| crystal | case | method | remark | Et − Ev (+2/+1), a-InGaZnO4 [eV] |
|---|---|---|---|---|
| C on O's site near the interface of amorphous SiO2 on amorphous InGaZnO4 | 1.7 Å into the amorphous InGaZnO4 from interface 1 | HISS | one site in one model; a metastable level in HSE06; the glass itself may hold the carrier; includes a wider rearrangement of the stack; the same calculation in HSE06 missed its lab check | 3.51 |